| compound | symmetry | theory | remark | result |
|---|---|---|---|---|
| ordered GeSe0.25S0.75 | Pm, #6 | HSE06 with spin–orbit coupling | - | undoped carriers of each sign (600 K) 2.6e+15 per cm³; undoped carriers of each sign (900 K) 1.6e+17 per cm³ |
| InSiS3 | P-31m, #162 | r2SCAN with spin–orbit coupling | - | undoped carriers of each sign (900 K) 2.8e+15 per cm³ |
| Li3PrBi2 | P-3m1 | HSE06 hybrid DFT | - | undoped carriers of each sign (300 K) 1.2e+19 per cm³; undoped carriers of each sign (600 K) 2.8e+19 per cm³; undoped carriers of each sign (900 K) 5.2e+19 per cm³ |
| Ba2Bi2S5 | C2/m, #12 | r2SCAN with spin–orbit coupling | The undoped crystal's own electrons and holes change the coefficient by 10 μV/K or more up to 10¹⁸ per cm³ at 900 K, and the second set's often at heavier doping and lower temperature too. Those values hang on the gap, and on giving electrons and holes the same relaxation time. r2SCAN usually makes a gap too narrow. HSE06 gives these bands a gap of 1.28 eV | undoped carriers of each sign (600 K) 3.6e+15 per cm³; undoped carriers of each sign (900 K) 2.6e+17 per cm³ |
| AgBi2Se3Cl | P21/m, #11 | HSE06 with spin–orbit coupling | - | undoped carriers of each sign (600 K) 3.5e+16 per cm³; undoped carriers of each sign (900 K) 1.1e+18 per cm³ |
| CaLaON | P4/mmm | HSE06 with spin–orbit coupling | - | undoped carriers of each sign (600 K) 5.9e+15 per cm³; undoped carriers of each sign (900 K) 2.2e+17 per cm³ |
| Rh2WO6 | P42/mnm, #136 | HSE06 with spin–orbit coupling | - | undoped carriers of each sign (900 K) 1.8e+17 per cm³ |
| CuAuS4 | P2/c | HSE06 with spin–orbit coupling | - | undoped carriers of each sign (600 K) 7.5e+16 per cm³; undoped carriers of each sign (900 K) 1.8e+18 per cm³ |
| B1 SrTe | - | r2SCAN with spin–orbit coupling | - | undoped carriers of each sign (900 K) 7.3e+14 per cm³ |
| Ga2SeS2 | Imm2, #44 | HSE06 with spin–orbit coupling | - | undoped carriers of each sign (900 K) 1.6e+15 per cm³ |
| ordered Mg0.25Hg0.75Se | I-42m, #121 | HSE06 with spin–orbit coupling | - | undoped carriers of each sign (600 K) 1.5e+16 per cm³; undoped carriers of each sign (900 K) 2.8e+17 per cm³ |
| rock-salt YP | Fm-3m | r2SCAN with spin–orbit coupling | The undoped crystal's own electrons and holes change the coefficient by 10 μV/K or more up to 10²⁰ per cm³ at 300 K, up to 10²⁰ at 600 K and up to 10²¹ at 900 K, and the second set's often at heavier doping and lower temperature too. Those values, of which some even have their sign reversed, hang on the overlap, and on giving electrons and holes the same relaxation time. r2SCAN can close a real gap. HSE06 gives these bands no gap | undoped carriers of each sign (300 K) 2.4e+20 per cm³; undoped carriers of each sign (600 K) 2.6e+20 per cm³; undoped carriers of each sign (900 K) 2.9e+20 per cm³ |
| CoGeS | P21/c | HSE06 with spin–orbit coupling | - | undoped carriers of each sign (300 K) 3e+16 per cm³; undoped carriers of each sign (600 K) 4.3e+18 per cm³; undoped carriers of each sign (900 K) 3e+19 per cm³ |
| Ba3Al3P5 | R-3c, #167 | r2SCAN with spin–orbit coupling | - | undoped carriers of each sign (900 K) 9.2e+15 per cm³ |
| Nb2FePdSn2 | I-42d, #122 | r2SCAN with spin–orbit coupling | The undoped crystal's own electrons and holes change the coefficient by 10 μV/K or more up to 10¹⁹ per cm³ at 600 K and up to 10²⁰ at 900 K, and the second set's often at heavier doping and lower temperature too. Those values, of which some even have their sign reversed, hang on the gap, and on giving electrons and holes the same relaxation time. HSE06 gives these bands a gap of 0.81 eV | undoped carriers of each sign (600 K) 6.5e+17 per cm³; undoped carriers of each sign (900 K) 1e+19 per cm³ |
| Sr2CaAs2 | Ibam, #72 | r2SCAN with spin–orbit coupling | - | undoped carriers of each sign (900 K) 1.1e+16 per cm³ |
| Zr2InC MAX phase | - | r2SCAN with spin–orbit coupling | The undoped crystal's own electrons and holes change the coefficient by 10 μV/K or more up to 10²¹ per cm³ at 300 K, up to 10²¹ at 600 K and up to 10²¹ at 900 K, and the second set's often at heavier doping and lower temperature too. Those values hang on the overlap, and on giving electrons and holes the same relaxation time. r2SCAN can close a real gap. HSE06 gives these bands no gap | undoped carriers of each sign (300 K) 8.1e+21 per cm³; undoped carriers of each sign (600 K) 8.1e+21 per cm³; undoped carriers of each sign (900 K) 8.1e+21 per cm³ |
| Tl2HgSnSe4 | I-42m, #121 | HSE06 with spin–orbit coupling | - | undoped carriers of each sign (600 K) 4.5e+15 per cm³; undoped carriers of each sign (900 K) 1.7e+17 per cm³ |
| Ge3Se2S | C2/m, #12 | r2SCAN with spin–orbit coupling | The undoped crystal's own electrons and holes change the coefficient by 10 μV/K or more up to 10¹⁸ per cm³ at 300 K, up to 10¹⁹ at 600 K and up to 10¹⁹ at 900 K, and the second set's often at heavier doping and lower temperature too. Those values hang on the gap, and on giving electrons and holes the same relaxation time. r2SCAN can close a real gap. HSE06 gives these bands a gap of 0.15 eV | undoped carriers of each sign (300 K) 9.8e+17 per cm³; undoped carriers of each sign (600 K) 5.3e+18 per cm³; undoped carriers of each sign (900 K) 1.6e+19 per cm³ |
| ordered Sr1.25Ca0.75Si | Pm, #6 | r2SCAN with spin–orbit coupling | The undoped crystal's own electrons and holes change the coefficient by 10 μV/K or more up to 10¹⁸ per cm³ at 600 K and up to 10¹⁹ at 900 K, and the second set's often at heavier doping and lower temperature too. Those values, of which some even have their sign reversed, hang on the gap, and on giving electrons and holes the same relaxation time. r2SCAN usually makes a gap too narrow. HSE06 gives these bands a gap of 0.84 eV | undoped carriers of each sign (600 K) 1.1e+17 per cm³; undoped carriers of each sign (900 K) 2.2e+18 per cm³ |
| ZnIn3AsTe4 | P1, #1 | r2SCAN with spin–orbit coupling | The undoped crystal's own electrons and holes change the coefficient by 10 μV/K or more up to 10¹⁸ per cm³ at 900 K, and the second set's often at heavier doping and lower temperature too. Those values hang on the gap, and on giving electrons and holes the same relaxation time. r2SCAN usually makes a gap too narrow. HSE06 gives these bands a gap of 1.20 eV | undoped carriers of each sign (600 K) 1.4e+15 per cm³; undoped carriers of each sign (900 K) 6.4e+16 per cm³ |
| MgGeSe2 | P-3m1, #164 | r2SCAN with spin–orbit coupling | The undoped crystal's own electrons and holes change the coefficient by 10 μV/K or more up to 10¹⁸ per cm³ at 900 K, and the second set's often at heavier doping and lower temperature too. Those values hang on the gap, and on giving electrons and holes the same relaxation time. r2SCAN usually makes a gap too narrow. HSE06 gives these bands a gap of 1.33 eV | undoped carriers of each sign (600 K) 7.8e+14 per cm³; undoped carriers of each sign (900 K) 7e+16 per cm³ |
| Sr6Te3SeS2 | C2/m, #12 | r2SCAN with spin–orbit coupling | - | undoped carriers of each sign (900 K) 7.2e+14 per cm³ |
| WMo3Te2S6 | P-6m2, #187 | r2SCAN with spin–orbit coupling | The undoped crystal's own electrons and holes change the coefficient by 10 μV/K or more up to 10²⁰ per cm³ at 300 K, up to 10²⁰ at 600 K and up to 10²¹ at 900 K, and the second set's often at heavier doping and lower temperature too. Those values, of which some even have their sign reversed, hang on the overlap, and on giving electrons and holes the same relaxation time. r2SCAN can close a real gap | undoped carriers of each sign (300 K) 1.2e+20 per cm³; undoped carriers of each sign (600 K) 1.8e+20 per cm³; undoped carriers of each sign (900 K) 2.5e+20 per cm³ |
| Ca4In2N | I41/amd, #141 | HSE06 with spin–orbit coupling | - | undoped carriers of each sign (300 K) 2.2e+21 per cm³; undoped carriers of each sign (600 K) 2.2e+21 per cm³; undoped carriers of each sign (900 K) 2.3e+21 per cm³ |
| TaSe3 | P21/m, #11 | r2SCAN with spin–orbit coupling | The undoped crystal's own electrons and holes change the coefficient by 10 μV/K or more up to 10²⁰ per cm³ at 300 K, up to 10²¹ at 600 K and up to 10²¹ at 900 K, and the second set's often at heavier doping and lower temperature too. Those values hang on the overlap, and on giving electrons and holes the same relaxation time. r2SCAN can close a real gap. HSE06 gives these bands no gap | undoped carriers of each sign (300 K) 1.5e+20 per cm³; undoped carriers of each sign (600 K) 2.6e+20 per cm³; undoped carriers of each sign (900 K) 3.6e+20 per cm³ |
| D024 HfPt3 | P63/mmc, #194 | HSE06 with spin–orbit coupling | - | undoped carriers of each sign (300 K) 3.4e+20 per cm³; undoped carriers of each sign (600 K) 3.5e+20 per cm³; undoped carriers of each sign (900 K) 3.9e+20 per cm³ |
| Cd3BeSe4 | P-43m | r2SCAN with spin–orbit coupling | - | undoped carriers of each sign (900 K) 2.7e+15 per cm³ |
| Pd3S | Cmcm, #63 | HSE06 with spin–orbit coupling | - | undoped carriers of each sign (300 K) 1.1e+21 per cm³; undoped carriers of each sign (600 K) 1.2e+21 per cm³; undoped carriers of each sign (900 K) 1.4e+21 per cm³ |
| Nb2NiSe2S4 | C2/m, #12 | r2SCAN with spin–orbit coupling | The undoped crystal's own electrons and holes change the coefficient by 10 μV/K or more up to 10²¹ per cm³ at 300 K, up to 10²¹ at 600 K and up to 10²¹ at 900 K, and the second set's often at heavier doping and lower temperature too. Those values, of which some even have their sign reversed, hang on the overlap, and on giving electrons and holes the same relaxation time. r2SCAN can close a real gap. HSE06 gives these bands no gap | undoped carriers of each sign (300 K) 1.1e+21 per cm³; undoped carriers of each sign (600 K) 1.1e+21 per cm³; undoped carriers of each sign (900 K) 1.1e+21 per cm³ |
| BiSnBS4 | P21, #4 | r2SCAN with spin–orbit coupling | - | undoped carriers of each sign (900 K) 3.8e+16 per cm³ |
| Ba2Ca2P2S | I4/mmm | HSE06 with spin–orbit coupling | - | undoped carriers of each sign (600 K) 1.3e+15 per cm³; undoped carriers of each sign (900 K) 9.9e+16 per cm³ |